Calculated properties

Zn4SeS3 (P-43m), I on Se's site, an ordered alloy, with the pure elements as reservoirs by rev-vdW-DF2 with HSE06 band edges (remark: not checked against measurements) => defect formation energy at mid-gap 1.03 eV, favored charge state for the Fermi level at the gap center 1 e
WO3 (P21/c), Ru interstitial, using elemental reference phases for the atomic chemical potentials by HSE (remark: a lower state may be missing; a hybrid suits this metal reservoir poorly; not checked against measurements) => defect formation energy at mid-gap -1.84 eV, favored charge state for the Fermi level at the gap center 4 e, charge-state +5 formation energy (E_F at the VB maximum) -9.57 eV, charge-state +4 formation energy (E_F at the VB maximum) -8.17 eV, charge-state +3 formation energy (E_F at the VB maximum) -6.12 eV, charge-state +2 formation energy (E_F at the VB maximum) -3.62 eV
ordered Mg0.125Zn0.875Se (F-43m), Br-for-Se substitution, ordered alloy, 16e site, 3 Zn + 1 Mg neighbours at a mean 2.47 Å, pure elements as reservoirs by rev-vdW-DF2 with HSE06 band edges (remark: not checked against measurements) => defect formation energy at mid-gap 0.16 eV, favored charge state for the Fermi level at the gap center 1 e
cubic Sc2O3, Nb-for-Sc substitution, substitutional 8a site bonded to 6 O, mean bond length at the site 2.12 Å, atoms exchanged with the pure elemental phases by rev-vdW-DF2 with HSE06 band edges (remark: not checked against measurements) => defect formation energy at mid-gap 2.19 eV, favored charge state for the Fermi level at the gap center 2 e
CuAu-I Ga0.5Al0.5As, vanadium-for-Ga substitution, ordered compound, μ_i set to the pure elements by rev-vdW-DF2 with HSE06 band edges (remark: not checked against measurements) => defect formation energy at mid-gap 1.31 eV, favored charge state for the Fermi level at the gap center 0.00 e
ordered Ga0.75Al0.25P (P-43m), Cl-for-P substitution, ordered compound, μ_i set to the pure elements by HSE (remark: not checked against measurements) => defect formation energy at mid-gap 1.19 eV, favored charge state for the Fermi level at the gap center 2 e, charge-state +2 formation energy (E_F at the VB maximum) -1.10 eV, charge-state +1 formation energy (E_F at the VB maximum) 0.51 eV, charge-state 0 formation energy (E_F at the VB maximum) 2.17 eV
GaAl3P4 (P-43m), B on Al's site, an ordered alloy, with the pure elements as reservoirs by HSE (remark: not checked against measurements) => defect formation energy at mid-gap 1.91 eV, favored charge state for the Fermi level at the gap center 0.00 e, charge-state 0 formation energy (E_F at the VB maximum) 1.91 eV
CdTe, Se-for-Te substitution, using elemental reference phases for the atomic chemical potentials by r²SCAN+rVV10 with HSE06 band edges (remark: not checked against measurements) => defect formation energy at mid-gap -0.33 eV, favored charge state for the Fermi level at the gap center 0.00 e
BiSbTe3 (P2/m), Ar interstitial, ordered compound, μ_i set to the pure elements by r²SCAN+rVV10 with HSE06 band edges (remark: an unsure finite-size correction; a lower state may be missing; not converged with the cell's size; not checked against measurements) => defect formation energy at mid-gap 1.85 eV, favored charge state for the Fermi level at the gap center 0.00 e
ordered AlSb0.5As0.5 (P-4m2), Br-for-As substitution, ordered compound, μ_i set to the pure elements by r²SCAN+rVV10 with HSE06 band edges (remark: not checked against measurements) => defect formation energy at mid-gap 1.26 eV, favored charge state for the Fermi level at the gap center 2 e
bromellite (BeO), Sc-for-Be substitution, using elemental reference phases for the atomic chemical potentials by rev-vdW-DF2 with HSE06 band edges (remark: not converged with the cell's size; not checked against measurements) => defect formation energy at mid-gap 2.24 eV, favored charge state for the Fermi level at the gap center 1 e